DFT results

| Formula | Space group | Case | Functional | Remark | Result |
|---|---|---|---|---|---|
| In₂O₃ (amorphous) | - | In atom (with a share of the trapped electrons; neighbours O at 2.14, 2.17, 2.24 and 2.24 Å; nearest metal In at 3.09 Å; 1.69 Å from the defect) at an O vacancy (charge 0; the missing O was bonded to 4 In; nearest metals In at 1.7 Å, In at 2.0 Å, In at 2.3 Å, In at 2.7 Å and In at 3.4 Å) | r²SCAN | such values missed their lab check, which had only other elements; a learned potential made the glass | quadrupole coupling C_Q of ¹¹⁵In 140 MHz; field-gradient asymmetry η 0.43 |
| the gas-phase dissociative ionization e⁻ + Ni(vtms)(CO)3 → Ni(CO)3 + SiMe3(vinyl)⁺ + 2 e⁻ | - | vtms: vinyltrimethylsilane | ωB97M-V//ωB97X-D3(BJ) | not checked against measurements; the double hybrid and the other functionals disagree | thermochemical threshold energy at 0 K 9.84 eV |
| pristine β-Si₃N₄(0001) | - | C atom (bonded to H and 2 C; C-C 1.38 to 1.42 Å) of intact adsorbed HfCp(NMe2)3, adsorbate coverage of 0.67 per nm² | r2SCAN on r2SCAN+rVV10 geometries | the surface is metastable, as it has a lower form; partly dissociated, with a bond stretched by over 18%; at best metastable, as a reacted form is lower; less sure, as electrons probably drifted into a level that the hole pulls down | Bader charge of C (with the core hole, counting its charge) -1.21 e; adsorbate's gain of Bader electrons with the core hole (which overstates the charge transfer) 0.29 |
| Ru(cymene)(tmm) + CH₃ → Ru(cyclo[C(CH(CH₃)₂)CHCHC(CH₂)CHCH])(tmm) + CH₄ in the gas phase | - | cymene: p-cymene, tmm: trimethylenemethane | r2SCAN-D4//ωB97X-D3(BJ) | the same calculation in ωB97M-V missed its lab check on transition metals' reaction enthalpies | reaction enthalpy at 298 K -63.3 kJ/mol |
| silver segregated at the Mo(110)∥Ti(0001) coincidence interface | - | most open Mo site, substitutional, solute density 1 per 1.05 nm², matching ratio 15:14 surface cells, θ = 0.4°, Ti strain of 1.4% and -0.6% | r²SCAN | not checked against measurements; an idealized interface, with no sites tried inside the Ti; the partner has distorted; a lower, rearranged form isn't counted | segregation energy from a substitutional site in bulk Mo (negative if bound) -0.72 eV |
| H_O (one H on an O site) in amorphous Ga-Sn-Zn oxide with Ga:Sn:Zn = 1:2:4 | - | mean over sites, EF = Ec, versus ½O₂ and ½H₂ | HISS | a learned potential made the glass; not checked against measurements; some of its traps are shallow in r2SCAN, and may ionise in a larger cell; at some sites another trap is over 1 eV lower | formation energy (charge -1) 3.70 eV |
| HfN (hafnium nitride) | Fm3̄m, no. 225 | unsupported (100) film with a thickness of 1.8 nm, made, 8-layer slab | r²SCAN | - | relaxed interlayer spacing (layers 1 and 2 from the top) 2.237 Å; relaxed interlayer spacing (layers 2 and 3 from the top) 2.258 Å; relaxed interlayer spacing (layers 3 and 4 from the top) 2.249 Å |
| shorted PbZr₀.₅Ti₀.₅O₃-based FeCAP (P4mm phase, (001) orientation) with Cr(001) electrodes | - | 16 cation planes thick, ending in (Zr,Ti)O2 below and PbO above, ordered alloy, bcc Cr strained to fit the film, abrupt single-domain model, polarized away from the top interface | HSE06 band edges on the r2SCAN+rVV10 line-up | this method missed its lab check; sensitive to spin; carriers spilled into the film in r2SCAN+rVV10, so barriers and fields reflect a pinned band edge, not the interface; electrons in the film probably pin an interface's barrier | electron barrier (interface that the polarization points away from) 0.42 eV; electron barrier (interface that the polarization points toward) 0.20 eV; hole barrier (interface that the polarization points away from) 3.11 eV; hole barrier (interface that the polarization points toward) 3.33 eV |
| chlorine-terminated silicon (100) in the 2×1 reconstruction (one Cl at each end of every dimer) | - | one impact of a neutral 75 eV Ar atom, normal incidence, aim point 0.1 Å from the highest-lying Si, line–atom distances 0.75 Å (Cl, 1.9 Å above top) and 0.10 Å (Si, at top), 0 K slab, depth = distance below the highest host atom, negative when above | r2SCAN molecular dynamics | one trajectory, not a mean | gain in potential energy (at 19.6 fs) 16.44 eV; gain in potential energy (at 24.5 fs) 5.82 eV; gain in potential energy (at 63.1 fs) 22.76 eV; gain in potential energy (at 176 fs) 47.53 eV; gain in potential energy (at 296 fs) 36.84 eV; gain in potential energy (at 392 fs) 28.30 eV |
| OH-terminated amorphous Al₂O₃ (7.2 OH nm⁻²) | - | Hf atom (bonded to 4 N, and to O of the surface) of intact adsorbed Hf(NEt2)4, adsorbate coverage of 0.45 per nm² | HSE06 ΔSCF on r2SCAN+rVV10 geometries | its lab check passed, but had no case like this; one small patch, and a learned potential made the glass; the surface is metastable, as it has a lower form; its calibration, in a metal, may not carry over; at best metastable, as a reacted form is lower; less sure for a transition metal in a compound | core-level Hf 4f7/2 binding energy (from the vacuum level of the adsorbate-free surface, calibrated to one measured line) 19.51 eV |
| gas-phase dissociative ionization e⁻ + Mo(vtms)(CO)4 → Mo(CO)4 + SiMe3(vinyl)⁺ + 2 e⁻ | - | vtms: vinyltrimethylsilane | ωB97M-V//ωB97X-D3(BJ) | not checked against measurements; a structure keeps a stray imaginary mode | thermochemical threshold energy at 0 K 10.64 eV |
| orthorhombic Hf0.5Zr0.5O2 between TiN(111) electrodes with 5.6 more O per nm² | - | Ti atom (bonded to 3 N at 2.00 to 2.18 Å, 3 O at 2.17 to 2.66 Å and 1 F at 2.41 Å; bonded to the added F; in the electrode's outer plane that the polarization points towards) at interstitial F (1.6 Å into the electrode from the electrode's outer plane that the polarization points towards) in a stack | r2SCAN ΔSCF | atoms' shifts narrowly missed their lab check; one small model of the interface; the oxide has a head-to-head domain wall; includes a wider rearrangement of the stack; atoms move off their sites; the defect has rebonded away from its first site | core-level Ti 2p3/2 binding energy (from the Fermi level, calibrated to one measured line) 455.04 eV; core-level Ti 2p binding-energy shift (relative to the mean line inside the electrode without the defect) -0.12 eV |
| surface reaction MoOCl₃_ads → MoOCl₂_ads + Cl_ads on Mo(110) with 3.6 × 10¹⁴ cm⁻² of preadsorbed C₂H₅ | - | supercell area of 1.12 nm² | rev-vdW-DF2 | this method missed its lab check on clean surfaces' barriers; the layer rearranges into a higher form than its reference, and a lower one may exist; further bonds break past the saddle | energy of the transition state relative to the gas-phase reactant -4.29 eV; energy of the transition state less that on the clean surface, both relative to the gas 0.87 eV |
| amorphous ternary oxide containing indium and zinc in a mole ratio of 2 to 1 | - | In atom (bonded to 5 O; 3.58 Å from the defect) at an O vacancy with one H 3.1 Å away (charge -1; as H on metal; the missing O was bonded to 3 In; the metals nearest to the vacant site are In at 1.5 Å, In at 2.1 Å, In at 2.4 Å, Zn at 2.4 Å and In at 3.6 Å) | LAK on r2SCAN geometries | such values missed their lab check, which had only other elements; a learned potential made the glass; it may ionize in a larger cell; metals trap two of the electrons, and in HSE06 such forms are almost never as stable as charge +1; includes a lasting rearrangement of the glass | quadrupole coupling C_Q of ¹¹⁵In 314 MHz |
| a single Ta adatom at a B step (with a triangular microfacet) of Pd(111) | - | - | GGA-PBEsol | the same calculation in r2SCAN+rVV10 missed its lab check on metal adatoms; the adatom is metastable, as it's lower once it enters or rearranges the surface; the program warned about an electronic state | adsorption energy at the step's foot, from the free atom (negative if bound) -9.710 eV |
| amorphous In-Zn oxide (In:Zn = 1:3) | - | O atom (of a hydroxyl; neighbours Zn at 2.01 Å (which has 4 O), Zn at 2.01 Å (5 O), Zn at 2.04 Å (4 O); H at 0.971 Å; 0.97 Å from the defect) at interstitial H (charge +1; as a hydroxyl; nearest metals Zn at 2.2 Å, Zn at 2.3 Å, Zn at 2.5 Å, Zn at 2.7 Å and Zn at 2.7 Å) | LAK ΔSCF on r2SCAN geometries | a learned potential made the glass; without the cell's charged background, about 0.2 eV higher per unit of positive charge | core-level O 1s binding-energy shift (relative to its element's mean in the defect-free film) 1.85 eV |
| reaction SiI* + H* → HI* + Si* on Si-terminated TaSi2(10-12) precovered with 7.9 Si per nm² | - | supercell area of 1.53 nm² | optB88-vdW//rev-vdW-DF2 | not checked against measurements; the surface itself rearranges | reaction energy (each species adsorbed separately) 1.06 eV |
| beta-gallium oxide | - | palladium incorporated on the gallium sublattice, charge 0, spin 1/2, on the Ga site with 6 O at a mean 2.00 Å, about C1 symmetry, nucleus: O with 2 Ga at 1.81 to 1.89 Å and 1 Pd at 2.17 Å, 2.17 Å from the atom with the most spin | DD-PBE0 on HSE06 geometries | - | isotropic ¹⁷O hyperfine coupling a -91.0 MHz; axial ¹⁷O hyperfine coupling b (A∥ = a + 2b) -26.1 MHz; quadrupole coupling eQVzz/h of ¹⁷O 5.00 MHz; net spin on the atom (in its Voronoi cell) 0.156 electrons |
| hydroxylated monoclinic HfO2(001), with 7.6 bridging OH per nm² | - | reaction O-H* + Zr(NMe2)4 → O-Zr(NMe2)3* + HNMe2 (first ligand exchange), 1.06 nm² cell | r2SCAN+rVV10 | - | zero-point correction to the reaction energy (from the separated reactants to the separated products) 0.00 eV |
| reaction Rh(MeCp)(chd)* + H* → Rh(chd)* + MeCpH* on Rh(111) precovered with 10.2 H per nm² | - | 1.57 nm² cell, MeCpH: 1-methylcyclopentadiene, chd: 1,3-cyclohexadiene | harmonic transition-state theory on rev-vdW-DF2 | this method missed its lab check on clean surfaces' barriers; the path may rise further; the barrier may be too low, as DFT didn't follow the whole path; only an estimate, as no saddle converged; may be too fast, as any rise to the separated fragments isn't counted | log10 of the forward rate constant in s⁻¹ (200 °C, per site at unit coverages) 6.2; log10 of the forward rate constant in s⁻¹ (300 °C, per site at unit coverages) 7.3; log10 of the forward rate constant in s⁻¹ (400 °C, per site at unit coverages) 8.1 |
| CaF2 | Fm-3m | O on F's site next to O on F's site, charge 0, D2h symmetry, local vibrational mode: the 3rd highest of 3 | HSE06 at r2SCAN's lattice | may lie within the host's longitudinal optical band | harmonic wavenumber 456 cm-1 |
| GaSb (gallium antimonide) | F4̄3m, no. 216 | Ga vacancy at the Ga-core 30° Shockley partial, Burgers vector 1/6⟨112⟩, line along ⟨110⟩, glide plane (111), core structure: glide set, with its core atoms paired along the line, one defect per 17.3 Å of line | r²SCAN | - | distance of its best site from the core's centre (charge -1) 0.6 Å; excess Voronoi volume of its best site in the clean core (charge -1) -5.2 % |
| C | Fd-3m | N on C's site next to S on C's site, charge 0, spin 1/2, about Cs symmetry, nucleus: C with 4 C at 1.53 to 1.57 Å, 2.89 Å from the atom with the most spin, mean of 2 alike | PBEsol on HSE06 geometries | this charge is never the stable one | isotropic ¹³C hyperfine coupling a 27.1 MHz; axial ¹³C hyperfine coupling b (A∥ = a + 2b) 0.27 MHz; net spin on the atom (in its Voronoi cell) 0.009 electrons |
| ordered Ga₀.₈₇₅Al₀.₁₂₅As | F4̄3m, no. 216 | tungsten incorporated on the aluminum sublattice, chemically ordered alloy | r²SCAN | this charge state isn't settled | distance from the W atom to its nearest neighbour, As (charge 0) 2.44 Å; displacement of the W atom from the lattice site (charge 0) 0.03 Å |
| surface reaction Hf(CH₃)₂(ads) + H(ads) → Hf(CH₃)(ads) + CH₄(ads) on Si-terminated HfSi(210) (lattice parameters b < c < a) | - | - | harmonic transition-state theory on rev-vdW-DF2 | this method missed its lab check on barriers; the saddle is only one stage's, and another may be higher; DFT didn't follow the whole path | log10 of the backward rate constant in s⁻¹ (300 °C, per site at unit coverages) 8.5 |
| SnSSe/PtSe₂ heterobilayer (top/bottom) in AbC/CaB stacking, upper layer Se-Sn-S bottom to top | - | stacking listed bottom to top, anions in uppercase, layers strained to a common in-plane lattice constant | rev-vdW-DF2 | not checked against measurements | electrostatic potential step (vacuum above minus below) -266.6 mV |
| gas-phase dissociation MnCp(CO)(OH2)⁺ → Mn(CO)(OH2) + Cp⁺ | - | - | ωB97M-V//ωB97X-D3(BJ) | not checked against measurements; spin-contaminated | dissociation energy at 0 K 6.25 eV |
| amorphous ternary oxide containing indium and zinc in a mole ratio of 1 to 2 | - | In atom (with a share of the trapped electrons; neighbours O at 2.06, 2.18 and 2.23 Å; nearest metal Zn at 2.64 Å; 1.6 Å from the defect) at an O vacancy with one H 4.2 Å away (charge -1; as H on metal; the missing O was bonded to 2 In and 2 Zn; the metals nearest to the vacant site are In at 1.6 Å, Zn at 2.0 Å, Zn at 2.5 Å, In at 3.1 Å and Zn at 3.3 Å) | HSE06 on r2SCAN geometries | such values missed their lab check, which had only other elements; a learned potential made the glass; it may ionize in a larger cell; metals trap two of the electrons, and in HSE06 such forms are almost never as stable as charge +1 | quadrupole coupling C_Q of ¹¹⁵In 363 MHz; field-gradient asymmetry η 0.69 |
| near-interfacial V_O defect with one H atom added, a-HfO₂ on a-SiO₂, model #2 | - | 0.3 Å into the a-HfO₂ from interface 1 | TASK | one site in one model; a metastable level in HSE06; the glass itself may hold the carrier; the same calculation in HSE06 missed its lab check | transition level above valence band of amorphous HfO2 (+1/0) 4.59 eV |
| Li-Y co-doped wurtzite ZnO with 8.33% Li and 8.33% Y on the cation sites | - | 0 GPa, Zn₄₀Li₄Y₄O₄₈ quasirandom supercell, single configuration, one polar domain | r2SCAN+rVV10 | not checked against measurements | elastic constant C11 175 GPa; elastic constant C12 112 GPa; elastic constant C13 102 GPa; elastic constant C33 161 GPa; elastic constant C44 33 GPa |
| clean Ir(111) | - | band of the rock of CH3 bonded to N (the 3rd highest in wavenumber of 3 such; one mode per cell) at the reacting site before the step NMe2* + H* → HNMe2 (earlier: HNMe2 dissociates at a bond to H), 1.0 nm² surface cell | GGA-PBEsol | such values missed their lab check in r2SCAN+rVV10 | harmonic wavenumber 1025 cm-1 |
| CO on S's site in free-standing monolayer 1T-HfS2 | - | - | rev-vdW-DF2 | one charge is never the lowest in HSE06 (negative U); such values missed their lab check | transition level above valence band (+2/+1) 0.59 eV; transition level below conduction band (+2/+1) 0.63 eV; transition level relative to the vacuum level (+2/+1) -5.93 eV |